DFT results

Compound & Theory & Remark & Result \\
\hline
amorphous SiNH (atomic ratio Si:N:H = 32:38:30, 2.581 g/cm3) & r2SCAN+rVV10 & a learned potential made the glass & E 164 GPa; bond length (mean) 1.748 Å; formation energy -0.709 eV per atom; P 2.9 GPa \\
amorphous silicon-boron-carbon-nitrogen (11 at.% Si, 39 at.% B, 25 at.% C and 25 at.% N, 2.916 g/cm3) & r2SCAN+rVV10 & a learned potential made the glass & E 355 GPa; bond length (mean) 1.626 Å; formation energy -0.277 eV per atom; P 8.1 GPa \\
amorphous H44C36O10Si10 at 2.088 g/cm³ & r2SCAN+rVV10 & a learned potential made the glass & E 103 GPa; bond length (mean) 1.640 Å; formation energy -0.386 eV per atom; P 6.4 GPa \\
amorphous C0.47B0.36N0.17 (2.711 g/cm3) & r2SCAN+rVV10 & a learned potential made the glass & E 391 GPa; average atomic coordination 3.55; bond length (mean) 1.536 Å; formation energy 0.0343 eV per atom; P 7.6 GPa \\
amorphous C0.5Si0.43O0.07 (2.719 g/cm3) & r2SCAN+rVV10 & a learned potential made the glass & E 253 GPa; bond length (mean) 1.865 Å; formation energy -0.0155 eV per atom; P -7.3 GPa \\
amorphous SiCNH (atomic ratio Si:C:N:H = 23:20:12:45, 2.368 g/cm3) & r2SCAN+rVV10 & a learned potential made the glass & E 153 GPa; bond length (mean) 1.806 Å; formation energy -0.198 eV per atom; P 11 GPa \\
amorphous B41N33C26 at 2.477 g/cm³ & r2SCAN+rVV10 & a learned potential made the glass & E 266 GPa; average atomic coordination 3.17; bond length (mean) 1.485 Å; formation energy -0.387 eV per atom; P 2.6 GPa \\
amorphous C0.66B0.34 (2.006 g/cm3) & r2SCAN+rVV10 & a learned potential made the glass & E 214 GPa; average atomic coordination 3.38; bond length (mean) 1.545 Å; formation energy 0.467 eV per atom; P -2.3 GPa \\
amorphous silicon-boron-carbon-nitrogen (16 at.% Si, 30 at.% B, 35 at.% C and 19 at.% N, 2.620 g/cm3) & r2SCAN+rVV10 & a learned potential made the glass & E 277 GPa; average atomic coordination 3.56; bond length (mean) 1.655 Å; formation energy -0.112 eV per atom; P -0.45 GPa \\
amorphous B0.38C0.38N0.24 (3.014 g/cm3) & r2SCAN+rVV10 & a learned potential made the glass & E 543 GPa; average atomic coordination 3.74; bond length (mean) 1.554 Å; formation energy -0.104 eV per atom; P 11 GPa \\
glassy SiCOH (atomic ratio Si:C:O:H = 17:29:10:44, ρ = 2.284 g/cm³) & r2SCAN+rVV10 & a learned potential made the glass & E 127 GPa; bond length (mean) 1.746 Å; formation energy -0.423 eV per atom; P 9.8 GPa \\
amorphous N52B29Si19 at 3.108 g/cm³ & r2SCAN+rVV10 & a learned potential made the glass & E 345 GPa; bond length (mean) 1.615 Å; formation energy -0.964 eV per atom; P 5.3 GPa \\
amorphous Si0.36C0.27H0.27O0.1 (2.453 g/cm3) & r2SCAN+rVV10 & a learned potential made the glass & E 167 GPa; bond length (mean) 1.857 Å; formation energy -0.408 eV per atom; P -0.78 GPa \\
amorphous silicon-carbon-oxygen-hydrogen (20 at.% Si, 30 at.% C, 10 at.% O and 40 at.% H, 2.384 g/cm3) & r2SCAN+rVV10 & a learned potential made the glass & E 155 GPa; bond length (mean) 1.772 Å; formation energy -0.409 eV per atom; P 8.8 GPa \\
amorphous CH (atomic ratio C:H = 71:29, 2.306 g/cm3) & r2SCAN+rVV10 & a learned potential made the glass & E 294 GPa; average atomic coordination 3.40; bond length (mean) 1.474 Å; formation energy 0.287 eV per atom; P 11 GPa \\
amorphous C65B35 at 3.167 g/cm³ & r2SCAN+rVV10 & a learned potential made the glass & E 602 GPa; average atomic coordination 4.32; bond length (mean) 1.586 Å; formation energy 0.546 eV per atom; P 33 GPa \\
amorphous silicon-nitrogen (45 at.% Si and 55 at.% N, 2.714 g/cm3) & r2SCAN+rVV10 & a learned potential made the glass & E 225 GPa; bond length (mean) 1.785 Å; formation energy -0.963 eV per atom; P -8.2 GPa \\
amorphous C81B19 at 2.933 g/cm³ & r2SCAN+rVV10 & a learned potential made the glass & E 590 GPa; average atomic coordination 3.81; bond length (mean) 1.560 Å; formation energy 0.534 eV per atom; P 5.4 GPa \\
amorphous CH (atomic ratio C:H = 92:8, 2.458 g/cm3) & r2SCAN+rVV10 & a learned potential made the glass & E 352 GPa; average atomic coordination 3.22; bond length (mean) 1.456 Å; formation energy 0.543 eV per atom; P 2.6 GPa \\
amorphous SiNH (atomic ratio Si:N:H = 40:35:25, 2.355 g/cm3) & r2SCAN+rVV10 & a learned potential made the glass & E 130 GPa; bond length (mean) 1.826 Å; formation energy -0.621 eV per atom; P -1.5 GPa \\
amorphous H0.35Si0.3N0.25O0.1 (2.206 g/cm3) & r2SCAN+rVV10 & a learned potential made the glass & E 78.3 GPa; bond length (mean) 1.723 Å; formation energy -0.925 eV per atom; P 2.3 GPa \\
amorphous SiCNH (atomic ratio Si:C:N:H = 67:6:7:20, 2.205 g/cm3) & r2SCAN+rVV10 & a learned potential made the glass & E 99.2 GPa; average atomic coordination 3.89; bond length (mean) 2.233 Å; formation energy 0.0723 eV per atom; P 0.82 GPa \\
amorphous silicon-boron-carbon-nitrogen (5 at.% Si, 18 at.% B, 59 at.% C and 18 at.% N, 2.186 g/cm3) & r2SCAN+rVV10 & a learned potential made the glass & E 204 GPa; average atomic coordination 3.10; bond length (mean) 1.511 Å; formation energy 0.124 eV per atom; P -2.6 GPa \\
amorphous silicon-boron-carbon (35 at.% Si, 30 at.% B and 35 at.% C, 2.308 g/cm3) & r2SCAN+rVV10 & a learned potential made the glass & E 192 GPa; bond length (mean) 1.874 Å; formation energy 0.293 eV per atom; P -6.6 GPa \\
amorphous SiBCH (atomic ratio Si:B:C:H = 10:35:30:25, 1.457 g/cm3) & r2SCAN+rVV10 & a learned potential made the glass & E 75.9 GPa; bond length (mean) 1.708 Å; formation energy 0.193 eV per atom; P -1.8 GPa \\
amorphous C46N31Si23 at 2.787 g/cm³ & r2SCAN+rVV10 & a learned potential made the glass & E 271 GPa; average atomic coordination 3.29; bond length (mean) 1.621 Å; formation energy -0.195 eV per atom; P 1.6 GPa \\
amorphous SiH (atomic ratio Si:H = 89:11, 2.263 g/cm3) & r2SCAN+rVV10 & a learned potential made the glass & E 106 GPa; bond length (mean) 2.345 Å; formation energy 0.247 eV per atom; P 1.7 GPa \\
glassy SiC:H (28 at.% Si, 27 at.% C and 45 at.% H, ρ = 2.255 g/cm³) & r2SCAN+rVV10 & a learned potential made the glass & E 140 GPa; bond length (mean) 1.875 Å; formation energy -0.0205 eV per atom; P 7.1 GPa \\
amorphous H0.5C0.3Si0.14O0.06 (2.098 g/cm3) & r2SCAN+rVV10 & a learned potential made the glass & E 103 GPa; bond length (mean) 1.746 Å; formation energy -0.271 eV per atom; P 10 GPa \\
amorphous BCNH (atomic ratio B:C:N:H = 30:15:14:41, 1.856 g/cm3) & r2SCAN+rVV10 & a learned potential made the glass & E 128 GPa; average atomic coordination 3.74; bond length (mean) 1.554 Å; formation energy -0.235 eV per atom; P 8.3 GPa \\
amorphous C63Si17H15N5 at 2.250 g/cm³ & r2SCAN+rVV10 & a learned potential made the glass & E 180 GPa; average atomic coordination 3.39; bond length (mean) 1.645 Å; formation energy 0.290 eV per atom; P 1.7 GPa \\
amorphous BCNH (atomic ratio B:C:N:H = 25:8:25:42, 2.007 g/cm3) & r2SCAN+rVV10 & a learned potential made the glass & E 136 GPa; average atomic coordination 3.46; bond length (mean) 1.489 Å; formation energy -0.476 eV per atom; P 10 GPa \\